First-principles data

Zr₂PtAl₃ (101̄1) surface in No. 166 by r²SCAN => γ_surf 1.86 J/m²
Ti5In2Al in I4/mmm by r2SCAN+rVV10 (remark: the magnetic order is undecided) => magnetic moment per atom 0.00 μB/atom
Ca₃V₄O₁₃ in No. 15 by r²SCAN => particle elongation (Gibbs–Wulff construction) 1.27, equilibrium morphology flatness 1.38, largest {hkl} Wulff area fraction 37 %, mean surface energy of the equilibrium morphology 0.46 J/m², formation energy E_f of 5 nm NPs -2.828 eV/atom, sphericity Ψ of the equilibrium particle shape 0.855
BaAl(BO3)F2 in P63/m by r2SCAN+U ΔSCF, scaled to measurement => est. first 4f-to-5d transition energy of Ce(III) in absorption 5.00 eV
Fe5Al6 in Immm, double counting: fixed, kelvin: 600 by r2SCAN+DMFT at 600 K with a fixed double counting, paramagnetic => band gap of the paramagnetic state from DMFT 0.0 eV, largest long-lived local moment along one axis in paramagnetic DMFT 1.61 μ_B
Ta2RhH2 in I4/mmm by GGA-PBEsol => magnetic moment per atom 0.00 μB/atom
ScIn₂S₄ in No. 74 by r2SCAN+rVV10 => cell volume per atom 23.0 Å³ per atom
Ti3MoIr2 in Cmmm, (010) surface by r²SCAN => γ_surf 2.42 J/m²
Na3LiGa4Se6 in C2/m by r2SCAN+rVV10 => compression modulus 35 GPa
AgIn₂SbTe₂ in No. 8 by r2SCAN+rVV10 => cell volume per atom 34.0 Å³ per atom
Sc₄Sb₂O in No. 139 by r2SCAN+rVV10 => magnetic moment per atom 0.00 μB/atom
CuHg2GaSe4 in I-42m by HSE => computed minimum direct band gap 0.48 eV, computed electronic band gap Eg with SOC included 0.38 eV